Computed values

With r2SCAN + SOC, we obtain for yttrium diselenide (space group P2₁/c) (remark: The undoped crystal's own electrons and holes change the coefficient by 10 μV/K or more up to 10¹⁹ per cm³ at 600 K and up to 10¹⁹ at 900 K, and the second set's often at heavier doping and lower temperature too. Those values hang on the gap, and on giving electrons and holes the same relaxation time. r2SCAN usually makes a gap too narrow. HSE06 gives these bands a gap of 0.54 eV) an undoped conductivity-to-relaxation-time ratio in the third most conductive principal direction at room temperature of 0.0056 ×10¹⁸ per Ω m s, an undoped conductivity-to-relaxation-time ratio in the third most conductive principal direction at 600 K of 0.17 ×10¹⁸ per Ω m s and an undoped conductivity-to-relaxation-time ratio in the third most conductive principal direction at 900 K of 0.60 ×10¹⁸ per Ω m s.